{"compound": "Sc4PSb3", "space_group": "Cmmm", "method": "HSE", "average DOS within approximately ±0.2 eV of the Fermi level [states/eV per atom]": 0.102, "modulus of rigidity (Hill average) [GPa]": 44.85, "Hill Young's modulus EH [GPa]": 112.9, "Poisson's ratio from the Hill-averaged bulk and shear moduli": 0.258, "aggregate compressional wave velocity VP [km/s]": 5.203, "transverse sound velocity vt of the polycrystalline aggregate [km/s]": 2.970}